Simulation summary

Formula  Symmetry  Case  Method  Remark  Result
tetragonal SrLa2Ag  P4mm, #99  -  DFT (PBEsol)  -  bulk modulus B0 28 GPa
orthorhombic LuSi  Cmcm, #63  -  LAK  doubtful  average vF 5.663 10⁵ m/s
orthorhombic C3Si  Pmma, #51  -  SevenNet-l3i5 (machine-learned potential)  doubtful: it relaxed to a cell whose proportions differ from the given one's by over 8%  formation energy 0.44 eV atom⁻¹
tetragonal Sr2GaPO6  I4/m, #87  lattice fixed to that of Sr2GaSbO6  r2SCAN+rVV10  -  calculated band-gap energy 0.75 eV